[MS2] orthorhombic NbW (Cmmm, orthorhombic) (remark: doubtful): configurational energy (Fd3̄m ordering taken as zero) = 15.03 meV atom⁻¹
[MACE-MPA-0 (machine-learned potential)] TiW (P42/mmc): configurational energy (Fd3̄m ordering taken as zero) = 15.24 meV atom⁻¹